Formula; System; Theory; Remark; Result
gaseous Mo(O)MeCl; name: chloro(methyl)oxomolybdenum; G0W0@ωB97X-D3(BJ)//ωB97X-D3(BJ); not checked against measurements; "binding energy of occupied level 13 (counted from the highest, with levels of like energy grouped) 14.6 eV; binding energy of occupied level 14 (counted from the highest, with levels of like energy grouped) 14.7 eV; binding energy of occupied level 15 (counted from the highest, with levels of like energy grouped) 22.2 eV; binding energy of occupied level 16 (counted from the highest, with levels of like energy grouped) 24.5 eV; binding energy of occupied level 17 (counted from the highest, with levels of like energy grouped) 28.4 eV"
gaseous ReCl5; name: rhenium pentachloride; G0W0@ωB97X-D3(BJ)//ωB97X-D3(BJ); not checked against measurements; "binding energy of occupied level 13 (counted from the highest, with levels of like energy grouped) 15.5 eV; binding energy of occupied level 14 (counted from the highest, with levels of like energy grouped) 24.5 eV; binding energy of occupied level 15 (counted from the highest, with levels of like energy grouped) 24.9 eV; binding energy of occupied level 16 (counted from the highest, with levels of like energy grouped) 25.9 eV; binding energy of occupied level 17 (counted from the highest, with levels of like energy grouped) 26.4 eV"
gaseous CoCl2(NH2); name: amidodichlorocobalt; G0W0@ωB97X-D3(BJ)//ωB97X-D3(BJ); not checked against measurements; "binding energy of occupied level 13 (counted from the highest, with levels of like energy grouped) 12.7 eV; binding energy of occupied level 14 (counted from the highest, with levels of like energy grouped) 13.3 eV; binding energy of occupied level 15 (counted from the highest, with levels of like energy grouped) 13.3 eV; binding energy of occupied level 16 (counted from the highest, with levels of like energy grouped) 14.6 eV; binding energy of occupied level 17 (counted from the highest, with levels of like energy grouped) 15.1 eV; binding energy of occupied level 18 (counted from the highest, with levels of like energy grouped) 15.1 eV"
gaseous Hf(MeCp)(NMe2)2; name: bis(dimethylamido)(methylcyclopentadienyl)hafnium; G0W0@ωB97X-D3(BJ)//ωB97X-D3(BJ); not checked against measurements; "binding energy of occupied level 13 (counted from the highest, with levels of like energy grouped) 14.7 eV; binding energy of occupied level 14 (counted from the highest, with levels of like energy grouped) 15.1 eV; binding energy of occupied level 15 (counted from the highest, with levels of like energy grouped) 15.7 eV; binding energy of occupied level 16 (counted from the highest, with levels of like energy grouped) 16.6 eV; binding energy of occupied level 17 (counted from the highest, with levels of like energy grouped) 17.6 eV; binding energy of occupied level 18 (counted from the highest, with levels of like energy grouped) 18.0 eV"
gaseous ScH(OiPr)2; name: hydridodiisopropoxoscandium; G0W0@ωB97X-D3(BJ)//ωB97X-D3(BJ); not checked against measurements; "binding energy of occupied level 13 (counted from the highest, with levels of like energy grouped) 24.3 eV; binding energy of occupied level 14 (counted from the highest, with levels of like energy grouped) 29.8 eV; binding energy of occupied level 15 (counted from the highest, with levels of like energy grouped) 38.8 eV"
gaseous V(NHMe)4; name: tetrakis(methylamido)vanadium; G0W0@ωB97X-D3(BJ)//ωB97X-D3(BJ); not checked against measurements; "binding energy of occupied level 13 (counted from the highest, with levels of like energy grouped) 14.4 eV; binding energy of occupied level 14 (counted from the highest, with levels of like energy grouped) 15.3 eV; binding energy of occupied level 15 (counted from the highest, with levels of like energy grouped) 15.8 eV; binding energy of occupied level 16 (counted from the highest, with levels of like energy grouped) 21.0 eV; binding energy of occupied level 17 (counted from the highest, with levels of like energy grouped) 26.1 eV"
gaseous Nb(NtBu)F3; name: (tert-butylimido)trifluoroniobium; G0W0@ωB97X-D3(BJ)//ωB97X-D3(BJ); not checked against measurements; "binding energy of occupied level 13 (counted from the highest, with levels of like energy grouped) 18.2 eV; binding energy of occupied level 14 (counted from the highest, with levels of like energy grouped) 22.7 eV; binding energy of occupied level 15 (counted from the highest, with levels of like energy grouped) 23.2 eV; binding energy of occupied level 16 (counted from the highest, with levels of like energy grouped) 27.2 eV; binding energy of occupied level 17 (counted from the highest, with levels of like energy grouped) 35.5 eV"
gaseous Mo(NtBu)2Br2; name: dibromobis(tert-butylimido)molybdenum; G0W0@ωB97X-D3(BJ)//ωB97X-D3(BJ); not checked against measurements; "binding energy of occupied level 13 (counted from the highest, with levels of like energy grouped) 13.5 eV; binding energy of occupied level 14 (counted from the highest, with levels of like energy grouped) 14.3 eV; binding energy of occupied level 15 (counted from the highest, with levels of like energy grouped) 15.5 eV; binding energy of occupied level 16 (counted from the highest, with levels of like energy grouped) 15.7 eV; binding energy of occupied level 17 (counted from the highest, with levels of like energy grouped) 16.0 eV; binding energy of occupied level 18 (counted from the highest, with levels of like energy grouped) 18.1 eV"
gaseous ZrCp2Cl; name: chlorobis(cyclopentadienyl)zirconium; G0W0@ωB97X-D3(BJ)//ωB97X-D3(BJ); not checked against measurements; "binding energy of occupied level 13 (counted from the highest, with levels of like energy grouped) 18.2 eV; binding energy of occupied level 14 (counted from the highest, with levels of like energy grouped) 22.7 eV; binding energy of occupied level 15 (counted from the highest, with levels of like energy grouped) 22.9 eV; binding energy of occupied level 16 (counted from the highest, with levels of like energy grouped) 27.0 eV; binding energy of occupied level 17 (counted from the highest, with levels of like energy grouped) 35.4 eV; binding energy of occupied level 18 (counted from the highest, with levels of like energy grouped) 36.1 eV"
gaseous MoO(OH)2; name: dihydroxooxomolybdenum; G0W0@ωB97X-D3(BJ)//ωB97X-D3(BJ); "not checked against measurements; a ground state's spin is unsure"; "binding energy of occupied level 13 (counted from the highest, with levels of like energy grouped) 28.1 eV; binding energy of occupied level 14 (counted from the highest, with levels of like energy grouped) 30.5 eV"
gaseous LaCl2(OSiMe3); name: dichloro(trimethylsiloxo)lanthanum; G0W0@ωB97X-D3(BJ)//ωB97X-D3(BJ); not checked against measurements; "binding energy of occupied level 13 (counted from the highest, with levels of like energy grouped) 22.9 eV; binding energy of occupied level 14 (counted from the highest, with levels of like energy grouped) 23.0 eV; binding energy of occupied level 15 (counted from the highest, with levels of like energy grouped) 25.7 eV; binding energy of occupied level 16 (counted from the highest, with levels of like energy grouped) 26.9 eV; binding energy of occupied level 17 (counted from the highest, with levels of like energy grouped) 27.0 eV; binding energy of occupied level 18 (counted from the highest, with levels of like energy grouped) 29.7 eV"
gaseous Au(C2H4); name: (ethylene)gold; G0W0@ωB97X-D3(BJ)//ωB97X-D3(BJ); not checked against measurements; binding energy of occupied level 13 (counted from the highest, with levels of like energy grouped) 25.4 eV
gaseous Mo(tBu)F5; name: (tert-butyl)pentafluoromolybdenum; G0W0@ωB97X-D3(BJ)//ωB97X-D3(BJ); not checked against measurements; "binding energy of occupied level 13 (counted from the highest, with levels of like energy grouped) 17.0 eV; binding energy of occupied level 14 (counted from the highest, with levels of like energy grouped) 17.2 eV; binding energy of occupied level 15 (counted from the highest, with levels of like energy grouped) 17.8 eV; binding energy of occupied level 16 (counted from the highest, with levels of like energy grouped) 19.0 eV; binding energy of occupied level 17 (counted from the highest, with levels of like energy grouped) 23.1 eV; binding energy of occupied level 18 (counted from the highest, with levels of like energy grouped) 26.2 eV"
gaseous SeMe(NiPr2); name: (diisopropylamido)(methyl)selenium; G0W0@ωB97X-D3(BJ)//ωB97X-D3(BJ); -; "binding energy of occupied level 13 (counted from the highest, with levels of like energy grouped) 15.7 eV; binding energy of occupied level 14 (counted from the highest, with levels of like energy grouped) 16.3 eV; binding energy of occupied level 15 (counted from the highest, with levels of like energy grouped) 17.8 eV; binding energy of occupied level 16 (counted from the highest, with levels of like energy grouped) 19.3 eV"
gaseous RhCl(OH); name: chloro(hydroxo)rhodium; G0W0@ωB97X-D3(BJ)//ωB97X-D3(BJ); not checked against measurements; "binding energy of occupied level 13 (counted from the highest, with levels of like energy grouped) 14.6 eV; binding energy of occupied level 14 (counted from the highest, with levels of like energy grouped) 17.2 eV; binding energy of occupied level 15 (counted from the highest, with levels of like energy grouped) 17.8 eV; binding energy of occupied level 16 (counted from the highest, with levels of like energy grouped) 24.4 eV; binding energy of occupied level 17 (counted from the highest, with levels of like energy grouped) 30.3 eV; binding energy of occupied level 18 (counted from the highest, with levels of like energy grouped) 31.1 eV"
gaseous C5Me5H; name: pentamethylcyclopentadiene; G0W0@ωB97X-D3(BJ)//ωB97X-D3(BJ); -; "binding energy of occupied level 13 (counted from the highest, with levels of like energy grouped) 15.6 eV; binding energy of occupied level 14 (counted from the highest, with levels of like energy grouped) 16.5 eV; binding energy of occupied level 15 (counted from the highest, with levels of like energy grouped) 17.1 eV; binding energy of occupied level 16 (counted from the highest, with levels of like energy grouped) 19.8 eV; binding energy of occupied level 17 (counted from the highest, with levels of like energy grouped) 20.0 eV"
gaseous SnMe2(iPr); name: isopropyldimethyltin; G0W0@ωB97X-D3(BJ)//ωB97X-D3(BJ); not checked against measurements; "binding energy of occupied level 13 (counted from the highest, with levels of like energy grouped) 15.6 eV; binding energy of occupied level 14 (counted from the highest, with levels of like energy grouped) 19.0 eV; binding energy of occupied level 15 (counted from the highest, with levels of like energy grouped) 21.8 eV; binding energy of occupied level 16 (counted from the highest, with levels of like energy grouped) 22.2 eV; binding energy of occupied level 17 (counted from the highest, with levels of like energy grouped) 24.6 eV"
gaseous Pt(C2H4)(CO)2; name: dicarbonyl(ethylene)platinum; G0W0@ωB97X-D3(BJ)//ωB97X-D3(BJ); not checked against measurements; "binding energy of occupied level 13 (counted from the highest, with levels of like energy grouped) 19.6 eV; binding energy of occupied level 14 (counted from the highest, with levels of like energy grouped) 24.3 eV; binding energy of occupied level 15 (counted from the highest, with levels of like energy grouped) 35.2 eV"
gaseous AsPhCl2; name: dichloro(phenyl)arsine; G0W0@ωB97X-D3(BJ)//ωB97X-D3(BJ); -; "binding energy of occupied level 13 (counted from the highest, with levels of like energy grouped) 15.7 eV; binding energy of occupied level 14 (counted from the highest, with levels of like energy grouped) 17.4 eV; binding energy of occupied level 15 (counted from the highest, with levels of like energy grouped) 18.9 eV"
gaseous SiH3(NHtBu); name: (tert-butylamino)silane; G0W0@ωB97X-D3(BJ)//ωB97X-D3(BJ); -; binding energy of occupied level 13 (counted from the highest, with levels of like energy grouped) 18.9 eV
gaseous TaCl4I; name: tetrachloroiodotantalum; G0W0@ωB97X-D3(BJ)//ωB97X-D3(BJ); not checked against measurements; "binding energy of occupied level 13 (counted from the highest, with levels of like energy grouped) 14.8 eV; binding energy of occupied level 14 (counted from the highest, with levels of like energy grouped) 21.6 eV; binding energy of occupied level 15 (counted from the highest, with levels of like energy grouped) 24.8 eV; binding energy of occupied level 16 (counted from the highest, with levels of like energy grouped) 25.2 eV; binding energy of occupied level 17 (counted from the highest, with levels of like energy grouped) 25.7 eV"
gaseous Cr(CO)4(SMe2); name: tetracarbonyl(dimethyl sulfide)chromium; G0W0@ωB97X-D3(BJ)//ωB97X-D3(BJ); not checked against measurements; "binding energy of occupied level 13 (counted from the highest, with levels of like energy grouped) 15.4 eV; binding energy of occupied level 14 (counted from the highest, with levels of like energy grouped) 15.7 eV; binding energy of occupied level 15 (counted from the highest, with levels of like energy grouped) 15.7 eV; binding energy of occupied level 16 (counted from the highest, with levels of like energy grouped) 16.2 eV; binding energy of occupied level 17 (counted from the highest, with levels of like energy grouped) 16.4 eV; binding energy of occupied level 18 (counted from the highest, with levels of like energy grouped) 17.9 eV"
gaseous SnOCl; name: chlorooxotin; G0W0@ωB97X-D3(BJ)//ωB97X-D3(BJ); not checked against measurements; "binding energy of occupied level 13 (counted from the highest, with levels of like energy grouped) 24.6 eV; binding energy of occupied level 14 (counted from the highest, with levels of like energy grouped) 27.5 eV; binding energy of occupied level 15 (counted from the highest, with levels of like energy grouped) 29.7 eV"
gaseous CoBr(CO)3; name: bromotricarbonylcobalt; G0W0@ωB97X-D3(BJ)//ωB97X-D3(BJ); "not checked against measurements; a ground state's spin is unsure"; "binding energy of occupied level 13 (counted from the highest, with levels of like energy grouped) 17.3 eV; binding energy of occupied level 14 (counted from the highest, with levels of like energy grouped) 20.0 eV; binding energy of occupied level 15 (counted from the highest, with levels of like energy grouped) 20.3 eV; binding energy of occupied level 16 (counted from the highest, with levels of like energy grouped) 22.5 eV; binding energy of occupied level 17 (counted from the highest, with levels of like energy grouped) 36.2 eV"